Calculated properties

With DFT-PBE, we obtain for Ce2ZrO6 (Immm, No. 71) a lowest optical phonon at the zone centre (negative if imaginary) of 45.88 cm⁻¹, a mean electronic relative permittivity of 7.323 and a long-wavelength refractive index (mean over directions) of 2.706. Calculations on Na4CuCoF8 (I4/mcm, No. 140) with PBE+U yield a formation energy of -2.5 eV/atom. With DFT-PBE, we obtain for lutetium nickel borocarbide (I4/mmm, No. 139) (at a pressure of 6 GPa) a volume of 10 Å³/atom. With DFT-PBEsol, we obtain for BaSrZnAs2 (P3m1, No. 156) a lattice constant a of 4.380 Å, a lattice constant c of 8.567 Å, a density of 5.136 g/cm³ and a mean distance to the nearest neighbour of 2.864 Å. With MACE-MPA-0 (machine-learned potential), we obtain for Cs2LaTa2O8 (P4/mmm, No. 123) (ε_[100] = -0.8%, uniaxial) a volume of 18 Å³/atom. Calculations on ordered Sn0.75Si0.25Se2 (P-3m1, No. 164) with LAK yield an electron effective mass of 0.40 m_e. With DFT-PBEsol, we obtain for TiTaRuCo (P4mm, No. 99) a density of states within about 0.2 eV of the Fermi level of 0.845 states/eV per atom, a mean Fermi velocity of 2.749 10⁵ m/s, a spin polarisation near the Fermi level of 11.34 % and a largest spin moment on one atom of 1.098 μB. With PBE+D3(BJ), we obtain for ordered AlP0.5As0.5 (Pm, No. 6) (remark: doubtful: it includes the strain energy of another functional's geometry) an energy relative to the Cm order of 2.479 meV/atom.